Calculations on the band of the umbrella of CH3 bonded to Si (one mode per cell) at the reacting site after the step SiH3CH3(g) → SiH2CH3* + H* (at the two atoms of one dimer (bare Ge and bare Ge)) on H/Si(001)-(2×1) (fully covered apart from the reacting sites) (cell area 2.4 nm²) with r²SCAN+rVV10 (remark: not checked against measurements; this method's intensities are noisy on Si and Ge, and weak ones by twofold or more; the product may have lower forms) yield an infrared band strength per cell for out-of-plane polarisation of 0.0 km/mol.
With r²SCAN+rVV10, we obtain for the band of the scissor of SiH2 bonded to two O (one mode per cell) at the reacting site after the step O-H* + O-SiH3* → (O)2SiH2* + H2 (earlier: SiH3(NiPr2) binds at O-H and loses NiPr2 as HNiPr2) on amorphous SiO2 surface with 4.1 OH groups per nm² (cell area 1.5 nm²) (remark: not checked against measurements; one small patch, and a learned potential made the glass; the product may have lower forms) an infrared band strength per cell for out-of-plane polarisation of 85 km/mol.